Simulation summary

| compound | symmetry | case | measured | functional | remark | result |
|---|---|---|---|---|---|---|
| AlTaO4 | Pbcn | Cl substituting for O (next to 1 Al and 2 Ta), 6.25% Cl | - | r²SCAN | - | calculated maximum bandgap in the neighbourhood of the Fermi energy 3.706 eV; calculated energy gap between occupied and unoccupied states 0.000 eV |
| CdCl2-type Cl2Ni | R-3m | Se-on-Cl substitution, 7.14% Se doping, -4.5% biaxial strain in the (0001) plane | undoped Cl2Ni (R-3m): band gap = 4.7 eV | PBE | - | calculated maximum bandgap in the neighbourhood of the Fermi energy 0.452 eV; calculated energy gap between occupied and unoccupied states 0.000 eV |
| 2H-WS2 | P63/mmc | - | band gap = 1.35 eV (2H, bulk) | HSE06@PBE | doubtful: the step to a band edge, which was taken from another method's bands, may not hold here | calculated maximum bandgap in the neighbourhood of the Fermi energy 1.536 eV; calculated energy gap between occupied and unoccupied states 1.536 eV |
| InGaP2 | P3m1 | neutral P vacancy (site 6 of 6), 36-atom cell | undoped Ga0.5In0.5P (alloy, F-43m): band gap = 1.85 eV (direct) | PBE+D3 | - | calculated maximum bandgap in the neighbourhood of the Fermi energy 0.564 eV; calculated energy gap between occupied and unoccupied states 0.000 eV |
| kesterite-type Cu2Se4SiZn | - | Al-on-Zn substitution, sublattice concentration 1/4 | undoped Cu2Se4SiZn (orthorhombic, wurtzite-derived, Pmn21): band gap = 2.2 eV | AM05 | - | calculated maximum bandgap in the neighbourhood of the Fermi energy 0.564 eV; calculated energy gap between occupied and unoccupied states 0.000 eV |
| wurtzite MgTe | P63mc | S substituting for Te, 1 in 18 | undoped MgTe (β, wurtzite, P63mc): band gap = 3.49 eV (direct) | HSE06 | - | calculated maximum bandgap in the neighbourhood of the Fermi energy 3.207 eV; calculated energy gap between occupied and unoccupied states 3.207 eV |
| stannite Cu2GeS4Zn | - | - | band gap = 2.25 eV (stannite, 300 K, direct) | PBEsol | - | calculated maximum bandgap in the neighbourhood of the Fermi energy 0.442 eV; calculated energy gap between occupied and unoccupied states 0.442 eV |
| cubic AsGa4P3 | P-43m | neutral O interstitial, 32-atom host supercell | GaP0.75As0.25 (alloy, F-43m): band gap = 2.12 eV (300 K, indirect, single-crystal epitaxial film, optical measurement) | PBE0@PBE | - | calculated maximum bandgap in the neighbourhood of the Fermi energy 2.605 eV; calculated energy gap between occupied and unoccupied states 2.605 eV |
| WMo3SeTe7 | P3m1 | Cr substituting for Mo (site 3 of 3), 1 in 12 | - | HSE06 | - | calculated maximum bandgap in the neighbourhood of the Fermi energy 0.940 eV; calculated energy gap between occupied and unoccupied states 0.940 eV |
| BP | I-4m2 | neutral B vacancy, under +1.5% of biaxial strain in the (001) plane, 32-atom cell | undoped BP (F-43m): band gap = 2.0 eV (298 K) | HSE06+D3(BJ)-ATM | doubtful: the moment doesn't fit the electron count, so bands are partly filled on this k-mesh | calculated maximum bandgap in the neighbourhood of the Fermi energy 0.539 eV; calculated energy gap between occupied and unoccupied states 0.000 eV; net spin magnetic moment per cell 0.750 μ_B; largest on-site spin moment 0.057 μ_B |
| trigonal Be3CS | P3m1 | neutral Be-site vacancy (6-fold site), -1.2% biaxial strain in the (0001) plane of the ordered structure, 35-atom supercell | - | rSCAN | - | calculated maximum bandgap in the neighbourhood of the Fermi energy 1.826 eV; calculated energy gap between occupied and unoccupied states 0.000 eV |
| Sc3InN4 | P4/mmm | - | - | PBEsol | - | calculated maximum bandgap in the neighbourhood of the Fermi energy 0.285 eV; calculated energy gap between occupied and unoccupied states 0.285 eV |